DFT results

We ran r2SCAN+rVV10 on the reaction Mo(C6H6)2 → C12H11Mo* + H* (by C-H scission, with the H going to the surface's N) on bare TiN(100) (1.16 nm² cell) and found that its H–N separation at the saddle point for the bond that forms is 1.27 Å, its d$_{TS}$(C–H) of the bond cleaved in the reaction is 1.50 Å and its lower bound on ν$_{imag}$ of the transition state is 1244 cm^-1.
When the reaction Mo(NMe2)3* + H2 → MoH(NMe2)2* + HNMe2 on amorphous SiO2 with 4.1 OH per nm², carrying the product of O-H* + Mo(NMe2)4 → O-Mo(NMe2)3* + HNMe2 (1.45 nm² cell) is calculated with r2SCAN+rVV10 (remark: a structure isn't fully relaxed; one patch of a glass that a learned potential made; the slab has a lower form), the H–N separation at the saddle point for the bond that forms is 1.28 Å, the Mo–H separation at the saddle point for the bond that forms is 1.83 Å, the transition-state distance of the cleaved H-H bond is 1.09 Å, the d$_{TS}$(Mo–N) of the bond cleaved in the reaction is 2.05 Å, the lower bound on ν$_{imag}$ of the transition state is 1115 cm^-1 and the ΔZPE‡ relative to the separated reactants is 0.13 eV.
When the reaction Si-H* + HfCp(NMe2)3 → Si-Hf(C5H5)(NMe2)2* + HNMe2 (ligand exchange on a hydrogen-ended surface) on Si(100)-(2×1):H, one H per surface dimer atom (1.18 nm² cell) is calculated with r2SCAN+rVV10, the TS distance between the H and N atoms that become bonded is 1.33 Å, the TS distance between the Hf and Si atoms that become bonded is 4.51 Å, the TS bond length of the Si–H bond that is cleaved is 1.83 Å, the TS bond length of the Hf–N bond that is cleaved is 2.17 Å and the lower bound on the magnitude of the imaginary frequency at the transition state is 953 cm^-1.
When the reaction N-H* + Hf(NMe2)4 → N-Hf(NMe2)3* + HNMe2 (Hf(NMe2)4 = tetrakis(dimethylamido)hafnium) on amorphous Si$_3$N$_4$ surface with 4.3 F atoms and 4.3 NH groups per nm² (1.16 nm² cell) is calculated with r2SCAN+rVV10 (remark: crowded by its periodic images; one patch of a glass that a learned potential made; the slab has a lower form), the H–N separation at the saddle point for the bond that forms is 1.44 Å, the Hf–N separation at the saddle point for the bond that forms is 2.24 Å, the d$_{TS}$(N–H) of the bond cleaved in the reaction is 1.21 Å, the d$_{TS}$(Hf–N) of the bond cleaved in the reaction is 2.19 Å, the lower bound on ν$_{imag}$ of the transition state is 924 cm^-1 and the ΔZPE‡ relative to the separated reactants is 0.05 eV.